First-principles data

- Ca2AuZn2 (Immm): PET-OMat-S (machine-learned potential) compression modulus 45 GPa
- YbH4As2 (I4_1/amd): HSE06 (remark: 4f levels left out) calculated direct band gap 2.721 eV, hole eff. mass (directional harmonic avg.) 0.595 mₑ
- Fr2CuCl5 (P4/mmm), -1.5% biaxial strain in the (001) plane: PBEsol D(E) averaged from about 0.2 eV below to about 0.2 eV above EF 0.502 states/eV per atom, spin polarization P close to the Fermi level 33.20 %, strain energy 0.658 meV per atom, avg. in-plane stress (+ = tension) -0.189 GPa
- Cr2TaZrC4 (P2/m), in the unit cell of Cr2TaNbC4: PBEsol magnetic moment per atom 0.30 μB/atom
- Cd4S2SeTe (P-4m2): HSE06 a 4.333 Å, c 12.21 Å, volumetric mass density 5.218 g cm⁻³, mean distance to the closest neighbouring atom 2.616 Å
- Sr2HfPbO6 (R3): SevenNet-0 (machine-learned potential) volume per atom 14.7 Å^3/atom
- CdAsI (P21/m), +3% biaxial strain in the (001) plane, other dimensions held: HSE06+D3(BJ) D(E) averaged from about 0.2 eV below to about 0.2 eV above EF 0.137 states/eV per atom
- U2RhMg8 (P4/mmm): r²SCAN D(E) averaged from about 0.4 eV below to about 0.4 eV above EF 0.995 states/eV per atom, spin polarization P close to the Fermi level 33.80 %, largest atomic spin magnetic moment 2.785 μB